Simulation summary

Within the RPA on formation and cohesion (on r2SCAN's orbitals), Sc3RhC4 (C2/m) is found to have an atomisation energy per atom within the random phase approximation (RPA) of 6.33 eV atom⁻¹ and a formation energy in the random phase approximation of -0.599 eV atom⁻¹.
Within rev-vdW-DF2, C2Cl4F2 (C2/m) is found to have a D_calc of 2.17 g/cc and an energy above the lowest-energy combination of other phases of 42 meV/atom.
Ti2NbC3 (P-3m1, no. 164) was studied in r²SCAN, where its formation enthalpy equals -0.9 eV atom⁻¹.
Within r2SCAN+rVV10, BaSnF6 (barium hexafluorostannate) (R-3m, no. 166) is found to have a K_0 of 62 GPa.